Mg2SiSn in I4/mmm | DFT-PBEsol | orientationally averaged ρλ figure of merit 8.118 10⁻¹⁶ Ω m² | (ρλ)_ab 7.271 10⁻¹⁶ Ω m² | product of resistivity and electron mean free path along the c direction 10.58 10⁻¹⁶ Ω m² | Poisson's ratio (Hill) 0.416
Sc2NS in R-3m, No. 166 | DFT-PBEsol | orientationally averaged ρλ figure of merit 14.07 10⁻¹⁶ Ω m² | (ρλ)_ab 11.69 10⁻¹⁶ Ω m² | product of resistivity and electron mean free path along the c direction 23.79 10⁻¹⁶ Ω m² | Poisson's ratio (Hill) 0.213 | longitudinal acoustic velocity (polycrystalline average) 8.465 km s⁻¹ | speed of sound (shear waves, polycrystal) 5.112 km s⁻¹
Ba2AuSi in R3m | DFT-r2SCAN (remark: doubtful: two programs disagree under PBEsol) | orientationally averaged ρλ figure of merit 32.48 10⁻¹⁶ Ω m² | (ρλ)_ab 24.43 10⁻¹⁶ Ω m²
BaSr2Zn in P4/mmm, No. 123 | DFT-PBEsol | orientationally averaged ρλ figure of merit 18.20 10⁻¹⁶ Ω m² | (ρλ)_ab 18.44 10⁻¹⁶ Ω m² | product of resistivity and electron mean free path along the c direction 17.75 10⁻¹⁶ Ω m² | Poisson's ratio (Hill) 0.223 | longitudinal acoustic velocity (polycrystalline average) 2.776 km s⁻¹ | speed of sound (shear waves, polycrystal) 1.658 km s⁻¹
SrGa3 in R-3m | DFT-PBEsol | orientationally averaged ρλ figure of merit 16.52 10⁻¹⁶ Ω m² | (ρλ)_ab 15.35 10⁻¹⁶ Ω m² | product of resistivity and electron mean free path along the c direction 19.51 10⁻¹⁶ Ω m² | Poisson's ratio (Hill) 0.306 | longitudinal acoustic velocity (polycrystalline average) 3.680 km s⁻¹ | speed of sound (shear waves, polycrystal) 1.944 km s⁻¹
Sc2InN in R-3m, No. 166 | DFT-PBEsol | orientationally averaged ρλ figure of merit 12.97 10⁻¹⁶ Ω m² | (ρλ)_ab 10.07 10⁻¹⁶ Ω m² | product of resistivity and electron mean free path along the c direction 30.52 10⁻¹⁶ Ω m² | Poisson's ratio (Hill) 0.233 | longitudinal acoustic velocity (polycrystalline average) 6.079 km s⁻¹ | speed of sound (shear waves, polycrystal) 3.587 km s⁻¹
Si2GeC in Cm | DFT-PBEsol (remark: doubtful) | orientationally averaged ρλ figure of merit 9.291 10⁻¹⁶ Ω m²
CaPdAuZn in R3m, No. 160 | DFT-PBEsol | orientationally averaged ρλ figure of merit 12.37 10⁻¹⁶ Ω m² | (ρλ)_ab 10.43 10⁻¹⁶ Ω m² | Poisson's ratio (Hill) 0.297 | longitudinal acoustic velocity (polycrystalline average) 3.362 km s⁻¹ | speed of sound (shear waves, polycrystal) 1.807 km s⁻¹ | elastic Debye temperature θD 221.5 K
PtPdCuSn in I-4m2, No. 119 | DFT-PBEsol | orientationally averaged ρλ figure of merit 10.79 10⁻¹⁶ Ω m² | (ρλ)_ab 14.80 10⁻¹⁶ Ω m² | product of resistivity and electron mean free path along the c direction 6.997 10⁻¹⁶ Ω m² | Poisson's ratio (Hill) 0.376 | longitudinal acoustic velocity (polycrystalline average) 4.353 km s⁻¹ | speed of sound (shear waves, polycrystal) 1.939 km s⁻¹
WRu2Ir in P4/mmm, No. 123 | DFT-PBEsol | orientationally averaged ρλ figure of merit 7.498 10⁻¹⁶ Ω m² | (ρλ)_ab 7.470 10⁻¹⁶ Ω m² | product of resistivity and electron mean free path along the c direction 7.555 10⁻¹⁶ Ω m² | Poisson's ratio (Hill) 0.261 | longitudinal acoustic velocity (polycrystalline average) 6.055 km s⁻¹ | speed of sound (shear waves, polycrystal) 3.443 km s⁻¹
Hf2VIn in P4/mmm, No. 123 | DFT-PBEsol | orientationally averaged ρλ figure of merit 11.54 10⁻¹⁶ Ω m² | (ρλ)_ab 9.071 10⁻¹⁶ Ω m² | product of resistivity and electron mean free path along the c direction 25.27 10⁻¹⁶ Ω m² | Poisson's ratio (Hill) 0.323 | longitudinal acoustic velocity (polycrystalline average) 4.060 km s⁻¹ | speed of sound (shear waves, polycrystal) 2.078 km s⁻¹
MoGaN2 in P3m1, No. 156 | DFT-PBEsol | orientationally averaged ρλ figure of merit 11.38 10⁻¹⁶ Ω m² | (ρλ)_ab 15.18 10⁻¹⁶ Ω m² | product of resistivity and electron mean free path along the c direction 7.579 10⁻¹⁶ Ω m² | Poisson's ratio (Hill) 0.347 | longitudinal acoustic velocity (polycrystalline average) 6.765 km s⁻¹ | speed of sound (shear waves, polycrystal) 3.277 km s⁻¹
Y2SbTe in P4/mmm, No. 123 | DFT-PBEsol | orientationally averaged ρλ figure of merit 19.36 10⁻¹⁶ Ω m² | (ρλ)_ab 19.25 10⁻¹⁶ Ω m² | product of resistivity and electron mean free path along the c direction 19.58 10⁻¹⁶ Ω m² | Poisson's ratio (Hill) 0.266 | longitudinal acoustic velocity (polycrystalline average) 4.347 km s⁻¹ | speed of sound (shear waves, polycrystal) 2.454 km s⁻¹
MgPd2Zn in P4/mmm | DFT-PBEsol | orientationally averaged ρλ figure of merit 11.86 10⁻¹⁶ Ω m² | (ρλ)_ab 14.78 10⁻¹⁶ Ω m² | product of resistivity and electron mean free path along the c direction 8.494 10⁻¹⁶ Ω m² | Poisson's ratio (Hill) 0.332 | longitudinal acoustic velocity (polycrystalline average) 4.757 km s⁻¹ | speed of sound (shear waves, polycrystal) 2.385 km s⁻¹
RhAg2Ga in P4/mmm, No. 123 | DFT-PBEsol | orientationally averaged ρλ figure of merit 17.64 10⁻¹⁶ Ω m² | (ρλ)_ab 14.03 10⁻¹⁶ Ω m² | product of resistivity and electron mean free path along the c direction 36.30 10⁻¹⁶ Ω m² | Poisson's ratio (Hill) 0.332 | longitudinal acoustic velocity (polycrystalline average) 4.715 km s⁻¹ | speed of sound (shear waves, polycrystal) 2.364 km s⁻¹
TaRh in P4/mmm, No. 123 | DFT-PBEsol | orientationally averaged ρλ figure of merit 6.138 10⁻¹⁶ Ω m² | (ρλ)_ab 6.196 10⁻¹⁶ Ω m² | product of resistivity and electron mean free path along the c direction 6.025 10⁻¹⁶ Ω m² | Poisson's ratio (Hill) 0.340 | longitudinal acoustic velocity (polycrystalline average) 5.021 km s⁻¹ | speed of sound (shear waves, polycrystal) 2.472 km s⁻¹